We ran RPBE//rev-vdW-DF2 on H2O on Al-terminated Al3Ti(110) (remark: the same calculation in rev-vdW-DF2 missed its lab check on binding energies) and found that its harmonic free energy of adsorption at 10 Pa and 200 °C is 0.85 eV, its harmonic free energy of adsorption at 10 Pa and 300 °C is 1.06 eV and its harmonic free energy of adsorption at 10 Pa and 400 °C is 1.26 eV.